r²SCAN+D4 predicts that rhombohedral yttrium dichloride (R3m) has a volume per atom of 25.9 Å³ per atom. r²SCAN0 predicts that triclinic Zr15GeO32 (P1) has a volume per atom of 11.0 Å³ per atom.